Calculated properties

According to PBE, LiAlO₂(001) (space group P4₁2₁2) (7.8 Å film) has an E_vac − E_CBM of 2.6 eV. According to r2SCAN, a neutral N self-interstitial in InAl₃N₃P (space group Cm) (24-atom cell, from the pure elements) (remark: doubtful: it includes the strain energy of another functional's geometry) has a formation energy E_f of 1.2 eV. At the LDA level, N at the C position (next to 6 Ta) in HfTa₃C₄ (space group Pm3̄m) (1 in 16) (remark: doubtful: it includes the strain energy of another functional's geometry) shows a substitution energy E_sub of -2.0 eV. According to PBE, Ag(100) (space group C2/m) (5.9 Å film) has a surface energy σ of 0.9 J m⁻². In experiments on Ag (Fm-3m), the mean surface energy is 1.13 J/m² (solid-vapor interface). At the PBE+D3(BJ) level, Ga substituting for Sn (site 2 of 3) in Sn3Ge3N8 (space group Pm) (1 in 6) (remark: doubtful: it includes the strain energy of another functional's geometry) shows a substitution energy E_sub of -0.4 eV. According to LDA, the (001) surface of Ni3Ga2Sn2 (space group C2/m) (9.8 Å film) (remark: doubtful: it includes the strain energy of another functional's geometry) has a surface energy σ of 1.0 J m⁻². According to LDA, a neutral vacant S site in Cu₂Ga₂SSe₃ (space group C2) (32-atom cell, from the pure elements) (remark: doubtful: it includes the strain energy of another functional's geometry) has a formation energy E_f of 3.2 eV. According to r2SCAN, a neutral S vacancy (next to 2 Ta and 1 W) in a sheet of TaNbWSe4S2 (27-atom cell, from the pure elements) has a formation energy E_f of 3.4 eV. At the r2SCAN level, Sb at the Ge position in Ti₂SiGe (space group P2/m) (under +1.5% of biaxial strain in the (001) plane (on the ordered crystal's own axes), 1 in 6) (remark: doubtful: it includes the strain energy of another functional's geometry) shows a substitution energy E_sub of 0.6 eV. According to rev-vdW-DF2, the (100) surface of Ag2HgSiTe4 (space group I-42m) (6.3 Å film) (remark: doubtful: it includes the strain energy of another functional's geometry) has a surface energy σ of 0.4 J m⁻². At the PBEsol level, Ge at the P position in Al₃PAs₂ (space group P3m1) (under +1.2% of biaxial strain in the (0001) plane ({111} on the underlying cubic axes), 1 in 4) shows a lattice parameter a of 4.015 Å, a c-axis lattice parameter of 9.720 Å, an average distance from the impurity site to the 4 nearest atoms of 2.468 Å and a volume change per atom of 0.712 %. At the PBE level, Si2CGe (space group R3m) shows a density of states at the Fermi level of 0.217 states/eV per atom and a mean Fermi velocity ⟨v_F⟩ of 7.151 10⁵ m/s. At the PBEsol level, SnSi₇(010) (space group Cmm2) (9.5 Å film, hydrogen-capped) shows an IP of 4.4 eV. According to rigid-ion Morse (force field), MgZnO₂ (space group R3m) has a volume of 12 Å³ per atom. According to PBEsol, neutral interstitial H in BaPbO₃ (space group Imma) (30-atom cell, from the pure elements) has a formation energy E_f of -1.0 eV. At the PET-OMAD-S (machine-learned potential) level, CoNiB₂(100) (space group C2/m) (10.8 Å film) shows a surface energy σ of 2.4 J m⁻². At the SevenNet-l3i5 (machine-learned potential) level, Ni₂PSbS₂ (space group P2₁) shows a ΔE_f of -0.3 eV/atom. At the vdW-DF-C09 level, Si₅C₃ (space group Cm) shows a calculated electronic band gap of 0.0 eV. According to revPBE+D3(BJ), SnPbO₂ (space group P4mm) (remark: doubtful: it includes the strain energy of another functional's geometry) has a ΔE_mix vs. P4/nmm PbO and P4/nmm SnO of -15.35 meV atom⁻¹. According to vdW-DF-cx, Cd at the Al position in Co₂NiAl (space group I4/mmm) (11.1% Cd) has a density of states within about 0.4 eV of the Fermi energy of 1.219 states/eV per atom, a spin polarization near the Fermi level of -60.48 %, a total magnetic moment per cell of 26.63 Bohr magnetons and a highest spin moment of any atom of 1.275 Bohr magnetons. According to HSE06, Si(111) (9.4 Å film, hydrogen-capped) has a calculated smallest direct gap of 2.544 eV. In experiments on bulk Si (Fd-3m), the smallest direct gap is 3.4 eV (300 K). According to PBE, a neutral vacant Ta site in a sheet of TaSe₂ (36-atom cell) has a calculated ε(lowest unoccupied) − ε(highest occupied) of 0.000 eV. At the PBEsol level, RuIr(110) (space group P4/mmm) (9.6 Å film) shows a work function φ of 5.3 eV. According to PBEsol, Pt₂GeSi(010) (space group P2₁/m) (3.7 Å film) has a surface energy σ of 1.2 J m⁻².